Sc3IrPd2Al3 (P-62m)
functional: DFT-r2SCAN
remark: metallic, and in good metals electrons carry most of the heat
B/G: 4.24
longitudinal speed of sound: 4.97 km/s
vt: 2.10 km/s
average elastic wave velocity vm: 2.38 km/s
Debye temperature (ΘD): 273 K
κL,min: 0.76 W/mK

Ti2MnFeIr2Al2 (P-4m2)
functional: DFT-r2SCAN
remark: metallic, and in good metals electrons carry most of the heat
B/G: 2.11
longitudinal speed of sound: 5.26 km/s
vt: 2.84 km/s
average elastic wave velocity vm: 3.17 km/s
Debye temperature (ΘD): 392 K
κL,min: 1.1 W/mK

InF3 (Pnma)
functional: DFT-r2SCAN
B/G: 0.83
longitudinal speed of sound: 3.23 km/s
vt: 2.20 km/s
average elastic wave velocity vm: 2.39 km/s
Debye temperature (ΘD): 286 K
κL,min: 0.68 W/mK

NiAlCr4S8 (F-43m)
functional: DFT-r2SCAN
B/G: 1.94
longitudinal speed of sound: 6.52 km/s
vt: 3.60 km/s
average elastic wave velocity vm: 4.02 km/s
Debye temperature (ΘD): 463 K
κL,min: 1.1 W/mK

Nb2PdS5 (C2/m)
functional: DFT-r2SCAN
remark: metallic, and in good metals electrons carry most of the heat
B/G: 3.19
longitudinal speed of sound: 4.30 km/s
vt: 2.02 km/s
average elastic wave velocity vm: 2.28 km/s
Debye temperature (ΘD): 253 K
κL,min: 0.65 W/mK
experiment: Debye temperature = 251.7 K (polycrystal, calorimetric, nominal composition, Pd content may deviate, low-temperature specific heat)

Rb2Cu2ZrTe4 (C222)
functional: r²SCAN+rVV10
B/G: 1.68
longitudinal speed of sound: 3.05 km/s
vt: 1.76 km/s
average elastic wave velocity vm: 1.95 km/s
Debye temperature (ΘD): 185 K
κL,min: 0.37 W/mK

Ti4WGe3 (I4/mcm)
functional: DFT-r2SCAN
remark: metallic, and in good metals electrons carry most of the heat
B/G: 1.89
longitudinal speed of sound: 5.99 km/s
vt: 3.33 km/s
average elastic wave velocity vm: 3.71 km/s
Debye temperature (ΘD): 442 K
κL,min: 1.1 W/mK

SrCoZr2N4 (Cmcm)
functional: DFT-r2SCAN
B/G: 1.67
longitudinal speed of sound: 7.07 km/s
vt: 4.08 km/s
average elastic wave velocity vm: 4.53 km/s
Debye temperature (ΘD): 574 K
κL,min: 1.5 W/mK

NiMn5S8 (F-43m)
functional: DFT-r2SCAN
remark: metallic, and in good metals electrons carry most of the heat
B/G: 2.76
longitudinal speed of sound: 5.27 km/s
vt: 2.61 km/s
average elastic wave velocity vm: 2.93 km/s
Debye temperature (ΘD): 334 K
κL,min: 0.86 W/mK

Y6GeSe2S3 (C2/m)
functional: DFT-r2SCAN
remark: metallic, and in good metals electrons carry most of the heat
B/G: 1.62
longitudinal speed of sound: 5.49 km/s
vt: 3.19 km/s
average elastic wave velocity vm: 3.54 km/s
Debye temperature (ΘD): 372 K
κL,min: 0.82 W/mK

Fe3O2(PO4)2 (P2_1/c)
functional: r²SCAN+U
B/G: 2.33
longitudinal speed of sound: 6.83 km/s
vt: 3.57 km/s
average elastic wave velocity vm: 3.99 km/s
Debye temperature (ΘD): 527 K
κL,min: 1.5 W/mK

Sc6CuSe2 (P-62m)
functional: DFT-r2SCAN
remark: metallic, and in good metals electrons carry most of the heat
B/G: 1.68
longitudinal speed of sound: 5.61 km/s
vt: 3.23 km/s
average elastic wave velocity vm: 3.59 km/s
Debye temperature (ΘD): 394 K
κL,min: 0.92 W/mK